{"formula": "W2Mo2Ru10AgIr", "sg": "Imm2", "xc": "SevenNet-0 (machine-learned potential)", "arithmetic mean of the Voigt and Reuss shear moduli [GPa]": 58.99, "isotropic Young's modulus in the Voigt–Reuss–Hill (VRH) scheme [GPa]": 165.8, "maximum zone-centre vibrational frequency of the computational cell [cm-1]": 236.9, "excess enthalpy over a mechanical mixture of Amm2 WMoRu5Ag and Amm2 WMoRu5Ir [meV atom⁻¹]": -9.449, "isotropic Poisson ratio (VRH)": 0.405, "polycrystalline longitudinal sound velocity [km/s]": 5.311}
{"formula": "Pt2NiAg (11-20) surface", "sg": "R-3m", "case": "d_slab = 5.5 Å", "xc": "HSE06", "remark": "doubtful: it includes the strain energy of another functional's geometry", "surface formation energy [J m⁻²]": 1.68}
{"formula": "CaLaCuTe3 (110) surface", "sg": "P21/m", "case": "d_slab = 7.7 Å", "xc": "HSEsol", "theoretical smallest valence-to-conduction band gap at the same k-point [eV]": 1.942}
{"formula": "CaFeIrP2", "sg": "I-4m2", "xc": "HISS", "electronic density of states near the Fermi level (within about 0.4 eV) [states/eV per atom]": 0.201}
{"formula": "K2LiAlH6", "sg": "Fm-3m", "case": "Ba substituting for K, 1 in 8", "xc": "PET-MAD-S 1.6 (machine-learned potential)", "substitution energy [eV]": -1.24}
{"formula": "chalcopyrite CdSnP2", "sg": "I-42d", "case": "Co substituting for Sn, 1 in 8", "xc": "r2SCAN+rVV10", "total spin magnetic moment of the cell [μ_B]": 1, "maximum atom-resolved spin moment [μ_B]": 1.095}
{"formula": "Lu2Te3", "sg": "Fddd", "case": "(001) surface, 6.3 Å film", "xc": "HISS+SOC", "ionization potential [eV]": 5.32}
{"formula": "KTlAu2Te2 (11-20) surface", "sg": "P-3m1", "case": "d_slab = 11.6 Å", "xc": "r²SCAN", "surface formation energy [J m⁻²]": 0.25}
{"formula": "Ga5AlSb6", "sg": "Pmm2", "case": "In substituting for Ga (site 2 of 3), 1 in 10", "xc": "HSE06", "theoretical largest Eg near the Fermi energy [eV]": 0.859, "theoretical occupied-unoccupied gap [eV]": 0.859}
{"formula": "Ti5Au2Al (100) surface", "sg": "I4/mmm", "case": "d_slab = 10.0 Å", "xc": "HSEsol", "theoretical electronic band gap [eV]": 0.00}
{"formula": "Cs2GeAs2", "sg": "Ibam", "xc": "HISS", "theoretical largest Eg near the Fermi energy [eV]": 1.840, "theoretical occupied-unoccupied gap [eV]": 1.840}
{"formula": "MnCo2Al3", "sg": "P4/mmm", "case": "neutral aluminum-on-manganese antisite defect (Al(Mn)), vs. pure elements, 24 atoms/cell", "xc": "PBEsol", "formation enthalpy [eV]": 0.79}
{"formula": "In3Ga2Al3As8", "sg": "Cm", "case": "Se substituting for As (site 4 of 8), 1 in 24", "xc": "r2SCAN+SOC", "remark": "doubtful: it includes the strain energy of another functional's geometry", "substitution energy [eV]": 0.37}
{"formula": "Y2CF2", "sg": "P-3m1", "xc": "PBEsol", "theoretical electronic band gap [eV]": 1.05}
{"formula": "Ag2CuSnTe4 (100) surface", "sg": "I-42m", "case": "d_slab = 6.1 Å", "xc": "BEEF-vdW", "theoretical electronic band gap [eV]": 0.00}
{"formula": "Cu2AlS3", "sg": "Cc", "case": "silicon substituting for aluminum (Si(Al)), substitution level 1/6", "xc": "r²SCAN", "lattice parameter along the a axis [angstrom]": 6.436, "lattice parameter b [angstrom]": 11.16, "unit-cell parameter c [angstrom]": 6.383, "average of the 4 shortest interatomic distances from the doping site [angstrom]": 2.164, "per-atom volume change ΔV/V0 [%]": -0.518}